First-principles data

[r2SCAN+rVV10] fluorinated monoclinic HfO2(-111), with 18.3 F per nm², ligand transfer F* + Sn(acac)2 → acac* + SnF(acac), which hands acac to a top Hf atom (originally bonded to 5 F and 3 O), 1.31 nm² cell (remark: the starting site has a lower form; the surface is metastable, as it has a lower form): zero-point energy contribution to the adsorption energy prior to reaction = -0.01 eV, difference in zero-point vibrational energy between the separated products and the separated reactants = 0.00 eV
[rev-vdW-DF2] SiHOCH3 on Si-terminated NbSi2(10-12) (remark: the surface itself rearranges): shortest bond between an Si atom of the adsorbate and an Si atom of the surface = 2.50 Å, nearest-neighbour Si_ads–Nb_surf distance = 2.56 Å, nearest-neighbour H_ads–Nb_surf distance = 1.97 Å, C-H bond length of the adsorbed species = 1.10 Å, C-O bond length of the adsorbed species = 1.43 Å, O-Si bond length of the adsorbed species = 1.64 Å
[LAK on r2SCAN geometries] a-InGaZnO4 (cooling rate 3 K/ps), Zn atom (bonded to 4 O; 3.22 Å from the defect) at interstitial H (charge -1; as H on metal; nearest metals Ga at 1.6 Å, In at 2.1 Å, Zn at 2.6 Å, Zn at 3.2 Å and Zn at 3.3 Å) (remark: such values missed their lab check; a learned potential made the glass; usually not the lowest form at this charge; includes a lasting rearrangement of the glass; the sign means little, as η is near 1): C_Q(⁶⁷Zn) = 17.8 MHz
[r2SCAN+rVV10] amorphous SiO2 with 4.1 OH per nm², tricarbonyl(1,3-cyclohexadiene)ruthenium adsorbed on a full inhibitor layer of bis(dimethylamino)dimethylsilane (bound by SiMe2(NMe2)2 + H* → SiC4H12N* + C2H7N; 2.1 per nm²), 1.45 nm² cell (remark: not checked against measurements; one patch of a glass that a learned potential made; the slab has a lower form): adsorption energy for molecular (undissociated) adsorption, negative if favourable = -0.74 eV
[ωB97M-V//r2SCAN+rVV10] HF on fluorinated monoclinic ZrO2(001) with F_br at 7.5 nm⁻², coverage 0.93 per nm², reacted: split into F (on Zr) and H (on O), 1 F-H bond opened (remark: not checked against measurements): reactive adsorption energy from the gas (negative if exothermic) = -1.53 eV
[ωB97M-V//ωB97X-D3(BJ)] gaseous LuCl, name: lutetium monochloride (remark: not checked against measurements; includes a large, rough spin-orbit shift): vertical electron affinity EA_v = 0.16 eV
[rev-vdW-DF2 on r2SCAN+rVV10 geometries] one W atom on free-standing monolayer 1H-WS2 with two neighbouring S vacancies in the upper face (remark: not checked against measurements; from below, a trap on the path costs more to leave; leaving the opening costs more): through-layer migration barrier for an atom landing on the upper face, relative to its landing site = 3.36 eV, penetration barrier from below, relative to the landing site = 1.81 eV
[r2SCAN+rVV10] bare Mo(110), Mo(CO)6 adsorbed on a full inhibitor layer of 2,2,6,6-tetramethyl-3,5-heptanedione (enol) (bound by Hthd → C11H19O2* + ½ H2; 1.3 per nm²), 1.54 nm² cell (remark: it binds more strongly between the inhibitors): shortest oxygen–molybdenum distance, from the molecule to the surface = 2.40 Å, precursor Mo height relative to the top of the undisturbed layer (highest heavy atom) = 1.1 Å, Bader net charge of the adsorbate = -0.20 e